First-principles data

[r²SCAN] BaAu₂Si₂ (I4/mmm, no. 139): net magnetic moment = 0.00 μB per atom
[r²SCAN] NdRe₂Si₂B (P4/mmm, no. 123) (remark: 4f moments left out): net magnetic moment = 0.00 μB per atom
[r²SCAN] AsF₅ (P6₃/mmc, no. 194): density = 3.19 g/cm³, energy above competing phases = -227 meV/atom, cohesive energy = 3.43 eV/atom
[r²SCAN] AuMo3SeI5 (P-1): net magnetic moment = 0.00 μB per atom